First-principles data

According to r2SCAN, tetragonal AgCu₂SnSe₄ (space group I4̄2m, tetragonal) has a density of states within about 0.4 eV of the Fermi level of 0.527 states/eV per atom. At the HSE06 level, aluminum on the tin site (Al_Sn) in tetragonal Au₂Cu₂Sn (space group P4/mbm, tetragonal) (1 out of 6) shows a density of states within about 0.4 eV of the Fermi level of 0.218 states/eV per atom. According to PBEsol, a neutral palladium-site vacancy (V_Pd) (site 2 of 4) in monoclinic Y₃Pd₈Cu (space group Cm, monoclinic) (36-site supercell) has a density of states within about 0.4 eV of the Fermi level of 0.512 states/eV per atom. According to rMS-RPBEl, tetragonal ZrNiGe (space group P4/nmm, tetragonal) has a density of states within about 0.4 eV of the Fermi level of 0.590 states/eV per atom. At the MS-PBEl level, RuIr2NiAl4 (space group P4mm) shows a density of states within about 0.4 eV of the Fermi level of 0.245 states/eV per atom. At the MS-PBEl level, CsNiAs (space group P-1) shows a density of states within about 0.4 eV of the Fermi level of 0.567 states/eV per atom. At the HSE06 level, a neutral copper-site vacancy (V_Cu) (next to 10 Cu) in triclinic YCu₁₁Zn (space group P1̄, triclinic) (26-site supercell) shows a density of states within about 0.4 eV of the Fermi level of 0.289 states/eV per atom. At the rMS-RPBEl level, a neutral cesium-site vacancy (V_Cs) in tetragonal Cs₂Lu₂Bi₂S (space group I4/mmm, tetragonal) (35-site supercell) shows a density of states within about 0.4 eV of the Fermi level of 0.306 states/eV per atom. At the GAM level, a neutral Ba vacancy in BaNi2SnSb (space group P4/nmm) (30-atom cell) shows a density of states within about 0.4 eV of the Fermi level of 0.725 states/eV per atom. According to PBEsol, hexagonal Mn₃Ge has a density of states within about 0.4 eV of the Fermi level of 1.227 states/eV per atom, a spin polarisation near the Fermi level of 40.02 % and a largest spin moment on one atom of 1.460 μB. In experiments on it, the ordered moment is 2.4 μB (D0_19, for Mn, 77 K, composition Mn3.4Ge). At the HSEsol level, a neutral rhodium-on-aluminum antisite (Rh_Al) (14-fold site) in tetragonal Rh₃Ni₃Cu₂Al₈ (space group P4/mmm, tetragonal) (32-site supercell) shows a density of states within about 0.4 eV of the Fermi level of 0.310 states/eV per atom. According to r2SCAN, Cd substituting for Al in Fe3GaAl (space group R-3m) (25% Cd) has a density of states within about 0.4 eV of the Fermi level of 0.583 states/eV per atom, a spin polarisation near the Fermi level of -43.45 %, a net spin moment of the cell of 25.78 μB and a largest spin moment on one atom of 2.430 μB. At the AM05 level, tetragonal Fe₇PtNi₆ (space group P4/mmm, tetragonal) shows a density of states within about 0.4 eV of the Fermi level of 0.821 states/eV per atom, a spin polarisation near the Fermi level of -40.51 % and a largest spin moment on one atom of 2.608 μB. According to BLYP, tetragonal MoCoPt₁₄ (space group P4/mmm, tetragonal) has a density of states within about 0.4 eV of the Fermi level of 1.234 states/eV per atom, a spin polarisation near the Fermi level of -10.66 % and a largest spin moment on one atom of 2.026 μB. According to LDA, neutral interstitial carbon (Cᵢ) in trigonal LaAuAs (space group P3m1, trigonal) (27-site supercell) has a density of states within about 0.4 eV of the Fermi level of 0.458 states/eV per atom. At the PBEsol level, Hf2Ti3Rh (space group R-3m) shows a density of states within about 0.4 eV of the Fermi level of 1.216 states/eV per atom. According to HISS, arsenic on the germanium site (As_Ge) (next to 4 Si) in monoclinic Sn₃Ge₂Si₇ (space group Cm, monoclinic) (1 out of 6) has a density of states within about 0.4 eV of the Fermi level of 0.158 states/eV per atom. At the PBEsol level, Bi substituting for Sn (9-fold site) in Ba3In2Sn3 (space group P21/m) (1 in 12) shows a density of states within about 0.4 eV of the Fermi level of 0.482 states/eV per atom. According to SG4, Pt7In (space group Fm-3m) has a density of states within about 0.4 eV of the Fermi level of 1.147 states/eV per atom. According to r2SCAN, trigonal Ag₂Cu₂Al (space group P3m1, trigonal) has a density of states within about 0.4 eV of the Fermi level of 0.260 states/eV per atom. At the r2SCAN level, a neutral copper-on-tin antisite (Cu_Sn) (site 2 of 3) in trigonal Ni₂Au₃CuSn₆ (space group P3̄m1, trigonal) (36-site supercell) shows a density of states within about 0.4 eV of the Fermi level of 0.384 states/eV per atom. At the r2SCAN+SOC level, Ag substituting for Mg in Mg2PdBi (space group P4/mmm) (1 in 16) shows a density of states within about 0.4 eV of the Fermi level of 0.340 states/eV per atom. At the r2SCAN+SOC level, Zr substituting for Ti in TiPt5P (space group P4/mmm) (1 in 4) shows a density of states within about 0.4 eV of the Fermi level of 0.535 states/eV per atom. At the r2SCAN level, a neutral Ru vacancy (13-fold site) in WRu3Si2 (space group P4/mmm) (24-atom cell) shows a density of states within about 0.4 eV of the Fermi level of 0.410 states/eV per atom. According to TM, trigonal Hf₂TiV₂Se₁₀ (space group P3̄m1, trigonal) has a density of states within about 0.4 eV of the Fermi level of 0.454 states/eV per atom, a spin polarisation near the Fermi level of 60.10 % and a largest spin moment on one atom of 1.357 μB. According to PBEsol, a neutral B interstitial in Hf3Zr9O4 (space group R32) (32-atom cell) has a density of states within about 0.4 eV of the Fermi level of 0.638 states/eV per atom. According to vdW-DF2, rhombohedral Mo₃N₂ (space group R3̄m, rhombohedral) has a density of states within about 0.4 eV of the Fermi level of 0.556 states/eV per atom. At the HSE06 level, silver on the magnesium site (Ag_Mg) (next to 2 Au, 4 Mg and 6 Pt) in monoclinic Mg₆Pt₅Au (space group P2/m, monoclinic) (1 out of 12) shows a density of states within about 0.4 eV of the Fermi level of 0.186 states/eV per atom. At the WC level, Sr2GaTe4 (space group P21/m) shows a density of states within about 0.4 eV of the Fermi level of 0.097 states/eV per atom. According to r2SCAN, CrNiRh2 (space group P4/mmm) (remark: doubtful) has a density of states within about 0.4 eV of the Fermi level of 1.070 states/eV per atom, a spin polarisation near the Fermi level of 49.16 % and a largest spin moment on one atom of 2.899 μB. At the SOGGA level, Au3Ag2In3 (space group P63/mcm) shows a density of states within about 0.4 eV of the Fermi level of 0.279 states/eV per atom. According to r2SCAN+SOC, Cd substituting for Zn in TiZnIn2 (space group P4/mmm) (1 in 8) has a density of states within about 0.4 eV of the Fermi level of 0.372 states/eV per atom.